Computed values

compound	symmetry	method	remark	result
C<sub>14</sub>H<sub>6</sub>N<sub>6</sub>Se	P-1	r2SCAN+D4	-	formation energy 0.16 eV per atom
ZnGeF<sub>4</sub>	P2<sub>1</sub>	r²SCAN	-	density 4.28 g/cm³; energy above competing phases 46 meV/atom; cohesive energy 3.85 eV/atom
SnAuSrF<sub>7</sub>	P-1	r²SCAN	-	density 5.91 g/cm³; energy above competing phases 35 meV/atom; cohesive energy 4.25 eV/atom
PtSiS	Pca2<sub>1</sub>	r²SCAN	-	bulk modulus 156 GPa
TaRuHfO<sub>7</sub>	P2<sub>1</sub>/c	r2SCAN+rVV10	-	largest atomic moment 1.08 μB; magnetisation 0.00 T; lead of parallel spins over the best other order -148 meV per magnetic atom
AlIr<sub>2</sub>Mn<sub>3</sub> (111)	Fd-3m	r²SCAN	-	work function 3.79 eV
MnBiF<sub>6</sub>	P2<sub>1</sub>	r2SCAN+U+rVV10	the magnetic order is undecided	net magnetic moment 0.50 μB per atom
Fe<sub>8</sub>O<sub>15</sub>H<sub>6</sub>	Pm	r2SCAN+U+rVV10	-	shear modulus 65 GPa; Young's modulus 168 GPa